Calculations on an O atom (neighbours Zn at 1.88 Å (which has 4 O), In at 2.10 Å (5 O), In at 2.14 Å (6 O); 2.38 Å from the defect) at an O vacancy with one H 3.4 Å away (charge -1; as H on metal; the missing O was bonded to 2 In, 1 Ga and 1 Zn; the metals nearest to the vacant site are In at 1.9 Å, In at 1.9 Å, In at 2.5 Å, Zn at 2.5 Å and Ga at 3.3 Å) in amorphous indium gallium zinc oxide with an atomic ratio of In:Ga:Zn = 3:1:1 with r²SCAN (remark: not checked against measurements; a learned potential made the glass; metals trap two of the electrons, and in HSE06 such forms are almost never as stable as charge +1; without the cell's charged background, about 0.2 eV higher per unit of positive charge; with the core hole its sign may differ) yield an initial-state contribution to the O 1s binding energy shift from the average over O atoms in the defect-free film of -1.35 eV and an O 1s binding energy shift in the initial-state approximation, relative to the same atom without the defect of -1.20 eV.

With ωB97M-V//ωB97X-D3(BJ), we obtain for the gas-phase dissociation MoO2(NH2)(iPr-amd)⁻ → MoO(NH2)(iPr-amd)⁻ + O (iPr-amd: N,N'-diisopropylacetamidinato) (remark: not checked against measurements) a dissociation energy (T = 0 K) of 6.41 eV.